GGA-PBE gives tetragonal NbP (I4_1md, no. 109) (-3% equibiaxial strain in (001)) a lowest zone-center optical phonon frequency (negative if imaginary) of 181.7 cm⁻¹.
MACE-MPA-0 (machine-learned potential) predicts that SbTiO3 (R3m) has a lowest zone-center optical phonon frequency (negative if imaginary) of 133.0 cm⁻¹.
MACE-MPA-0 (machine-learned potential) predicts that monoclinic CdO7PbSi2 (C2, no. 5) has a lowest zone-center optical phonon frequency (negative if imaginary) of 59.76 cm⁻¹.
MACE-MPA-0 (machine-learned potential) gives rock salt FNa (Fm-3m, no. 225) (uniaxial strain ε = -1% along [110]) a lowest zone-center optical phonon frequency (negative if imaginary) of 199.5 cm⁻¹.
vdW-DF-C09 gives NiHf2 (Fm-3m) a lowest zone-center optical phonon frequency (negative if imaginary) of 152.4 cm⁻¹.
PBEsol+U predicts that a sheet of CdH2O2 has a lowest zone-center optical phonon frequency (negative if imaginary) of 220.1 cm⁻¹.
SevenNet-0 (machine-learned potential) gives rhombohedral InN5Sc3Y (R3m, no. 160) a lowest zone-center optical phonon frequency (negative if imaginary) of 81.67 cm⁻¹.
GGA-PBEsol gives PtSi (P213) a lowest zone-center optical phonon frequency (negative if imaginary) of 53.95 cm⁻¹.
vdW-DF predicts that rhombohedral I2Mg (R-3m, no. 166) has a lowest zone-center optical phonon frequency (negative if imaginary) of 61.94 cm⁻¹.
GGA-PBE gives rhombohedral AlGaNP (R3m, no. 160) (P = 2.5 GPa) a lowest zone-center optical phonon frequency (negative if imaginary) of 116.5 cm⁻¹.
SevenNet-0 (machine-learned potential) predicts that orthorhombic AsGaInN (I2_12_12_1, no. 24) has a lowest zone-center optical phonon frequency (negative if imaginary) of 41.49 cm⁻¹.
PET-MAD-S 1.6 (machine-learned potential) gives cubic BiCuLi2 (Fm-3m, no. 225) (P = 16 GPa) a lowest zone-center optical phonon frequency (negative if imaginary) of 91.83 cm⁻¹.